| Formula | Symmetry | System | Method | Remark | Result |
|---|---|---|---|---|---|
| ferroelectric orthorhombic hafnium oxide | - | F_O–Y_Hf complex, charge +1, spin 1/2, on the O site with 3 Hf at a mean 2.10 Å, about C1 symmetry, nucleus: O with 3 Hf at 2.09 to 2.17 Å, 2.7 Å from the atom with the most spin | HSE | the electron may be partly the host's own | ¹⁷O isotropic hyperfine coupling constant -7.21 MHz; ¹⁷O anisotropic HFCC A_aniso (A∥ = A_iso + 2A_aniso) -7.57 MHz; ¹⁷O NQCC 0.90 MHz; asymmetry parameter η 0.56; integrated spin magnetization in the atom's Voronoi volume 0.042 electrons; net s-electron spin within the atom's projector augmented-wave sphere 0.001 electrons |
| monoclinic ZrO2 | P21/c | W on Zr's site, charge -1, spin 3/2, about C1 symmetry, nucleus: O with 3 Zr at 2.09 to 2.16 Å, 2.76 Å from the atom with the most spin | PBEsol on HSE06 geometries | - | ¹⁷O isotropic hyperfine coupling constant -12.8 MHz; ¹⁷O anisotropic HFCC A_aniso (A∥ = A_iso + 2A_aniso) -1.48 MHz; ¹⁷O NQCC 1.12 MHz; integrated spin magnetization in the atom's Voronoi volume 0.057 electrons |
| alpha-alumina | - | Ru_Al, charge -2, spin 1/2, about C1 symmetry, nucleus: O with 3 Al at 1.77 to 1.90 Å and 1 Ru at 2.10 Å, 2.1 Å from the atom with the most spin | r2SCAN on HSE06 geometries | this charge is never the stable one; in a test radical the isotropic part was over 25% off the all-electron value | ¹⁷O isotropic hyperfine coupling constant -3.36 MHz; ¹⁷O anisotropic HFCC A_aniso (A∥ = A_iso + 2A_aniso) -1.01 MHz |